First-principles data

Calculations on TiSiO4 (space group F-43m) with DFT (LDA) yield an energy of formation of -3.1 eV/atom. With DFT-PBEsol, we obtain for Li2MgPb (space group Fm-3m) an energy of formation of -0.3 eV/atom. With PET-OMat-S (machine-learned potential), we obtain for PtCoSi2 (space group Pmc2_1) an energy of formation of -0.6 eV/atom. Calculations on Fe2Ru3Ni3 (space group Pmmm) with PET-OMat-S (machine-learned potential) yield an energy of formation of 0.1 eV/atom.